Calculated properties

At the PBEsol on HSE06 geometries level, the complex formed by a zinc vacancy defect and zinc-site lithium (v_Zn–Li_Zn) in B4 zinc oxide (charge -1, spin 1, about C1 symmetry, nucleus: Zn with 4 O at 1.95 to 1.97 Å, 1.97 Å from the atom with the most spin, the higher in isotropic coupling's size of 2 such) (remark: the isotropic part lacks core polarization) shows an isotropic hyperfine coupling constant of ⁶⁷Zn of -10.8 MHz and an axial component (A∥ − A_iso)/2 of the ⁶⁷Zn hyperfine tensor of -1.24 MHz.